First-principles data

Compound	Symmetry	System	Method	Remark	Depth of the valence band maximum below the vacuum level in semilocal DFT [eV]	Semilocal EA [eV]	lab value
CdZn₂Te₂Se	Cc, monoclinic	(010) surface plane	r2SCAN+rVV10	-	5.44	3.95	-
fluorite calcium fluoride	-	(111) surface plane	r2SCAN+rVV10	-	8.62	0.65	CaF2 (Fm-3m): ionisation energy = 11.96 eV (printed as work function, Fermi energy plus half the gap)
ferroelectric lithium niobate	-	(11-20) surface plane, atoms: as cut	r2SCAN+rVV10	-	9.36	5.36	LiNbO3 (R3c): electron affinity = 1.5 eV
aluminum tantalate	P2/c, monoclinic	(010) surface plane	r2SCAN+rVV10	-	7.65	3.41	-
PrBi₂O₄Cl	P4/mmm, tetragonal	(100) surface plane, against: CdTe	r2SCAN+rVV10	4f levels left out	5.50	3.90	-
MgBe₂Te₃	Cc, monoclinic	(101) surface plane, atoms: as cut	r2SCAN+rVV10	-	5.09	2.73	-
InCrTeO₆	P321, trigonal	(30-32) surface plane	r2SCAN+U+rVV10	-	6.79	4.62	-
MgGa₂GeN₄	Pmn2₁, orthorhombic	(110) surface plane	r2SCAN+rVV10	-	5.52	2.71	-